{"formula": "ordered Mg0.5Zn0.5GeO3", "sg": "R3", "case": "point defect F_O (3-fold site), 1 of 24 replaced", "xc": "GGA-PBEsol", "substitutional energy [eV]": 1.21}
{"formula": "ordered In0.5Ga0.5Te", "sg": "I4/mcm", "case": "point defect Zn_Ga, 1 of 8 replaced", "xc": "PET-OMat-S (machine-learned potential)", "substitutional energy [eV]": 0.21}
{"formula": "Ga2AsBi", "sg": "R3m", "case": "point defect Te_As, 1 of 13 replaced", "xc": "LDA", "substitutional energy [eV]": 0.22}
{"formula": "RbCs5Cl6", "sg": "P-3m1", "case": "point defect O_Cl (site 3 of 3), 1 of 18 replaced", "xc": "r2SCAN+D4", "remark": "doubtful: it includes the strain energy of another functional's geometry", "substitutional energy [eV]": 3.07}
{"formula": "cadmium monoxide", "sg": "Fm-3m", "case": "point defect Al_Cd, 1 of 16 replaced", "xc": "GGA-PBEsol", "substitutional energy [eV]": -3.84}
{"formula": "nevskite (bismuth monoselenide)", "sg": "P-3m1", "case": "point defect N_Se (site 1 of 3), 1 of 18 replaced", "xc": "LDA", "remark": "doubtful: it includes the strain energy of another functional's geometry", "substitutional energy [eV]": 1.98}
{"formula": "Na2HCl", "sg": "C2/m", "case": "point defect O_Cl, +0.5% (10-10) biaxial strain ({211} of the parent cubic lattice), 1 out of 9 replaced", "xc": "GGA-PBE", "substitutional energy [eV]": 2.34}
{"formula": "LiSbSn2O6", "sg": "R3", "case": "point defect Nb_Sn (site 1 of 2), 1 of 6 replaced", "xc": "rev-vdW-DF2", "substitutional energy [eV]": -3.24}
{"formula": "Al2YLaO6", "sg": "R32", "case": "point defect Ti_Y, 1 of 4 replaced", "xc": "LDA", "remark": "doubtful: it includes the strain energy of another functional's geometry", "substitutional energy [eV]": 4.32}
{"formula": "antifluorite diiridium phosphide", "case": "point defect Te_P, 1 of 8 replaced", "xc": "r²SCAN", "substitutional energy [eV]": 3.09}
{"formula": "GaAl5N6", "sg": "P31m", "case": "Pb substituting for Al (site 1 of 2), 1 in 15", "xc": "GGA-PBE", "substitutional energy [eV]": 6.67}
{"formula": "silicon(IV) oxide", "sg": "P1", "case": "point defect P_O (site 6 of 8), 1 of 16 replaced", "xc": "r²SCAN", "remark": "doubtful: it includes the strain energy of another functional's geometry", "substitutional energy [eV]": 5.80}
{"formula": "ordered Mg0.75Zn0.25O", "sg": "P2/m", "case": "point defect Cu_Zn, 1 of 4 replaced", "xc": "r²SCAN", "substitutional energy [eV]": 2.02}
{"formula": "ordered InP0.25As0.5Sb0.25", "sg": "P3m1", "case": "point defect Ge_P, 1 of 4 replaced", "xc": "GGA-PBE", "remark": "doubtful: it includes the strain energy of another functional's geometry", "substitutional energy [eV]": 0.80}
{"formula": "ordered In0.8Al0.2Sb", "sg": "Cm", "case": "point defect Si_In (site 1 of 4), 1 of 12 replaced", "xc": "GGA-PBEsol", "remark": "doubtful", "substitutional energy [eV]": 0.93}
{"formula": "Mg2CdO3", "sg": "P-3m1", "case": "N substituting for O (next to 3 Cd and 3 Mg), 1 in 12", "xc": "GGA-PBEsol", "substitutional energy [eV]": 5.06}